Calculated properties

a mean-field microkinetic model on RPBE//rev-vdW-DF2 (worse than guessing on published processes) gives thermal ALD of Ni on Ni(111) from Ni(Me-amd)2, then Zn(C2H5)2 (doses: 10 Pa for 2 s then 100 Pa for 10 s, with 5 s purges, Me-amd: N,N'-dimethylacetamidinate) (remark: this model missed its lab check; the model has no sink for the precursor's carbon, so any that stays limits growth; no growth of Ni, with solid C favoured; that may be false, as this functional puts deposition too far uphill) a net Ni growth per cycle (100 °C) of 0.00 atoms/nm², a net Ni growth per cycle (200 °C) of 0.00 atoms/nm², a net Ni growth per cycle (300 °C) of 0.00 atoms/nm² and a net Ni growth per cycle (400 °C) of 0.00 atoms/nm².

a mean-field microkinetic model on rev-vdW-DF2 (worse than guessing on published processes) predicts that thermal ALD of NiSi on Ni/Si-terminated NiSi(111) from Ni(EtCp)2, then SiHCl₃, then H₂ (doses: 10 Pa for 2 s then 100 Pa for 10 s then 100 Pa for 10 s, with 5 s purges) (remark: this model missed its lab check; growth from the precursor alone may be false; the model has no sink for the precursor's carbon, so any that stays limits growth; no growth of NiSi, with solid C favoured; that may be false, as this functional puts deposition too far uphill) has a net Ni growth per cycle (200 °C) of 0.010 atoms/nm², a net Si growth per cycle (200 °C) of 0.00 atoms/nm², a net Ni growth per cycle (300 °C) of 0.076 atoms/nm² and a net Si growth per cycle (300 °C) of 0.00 atoms/nm².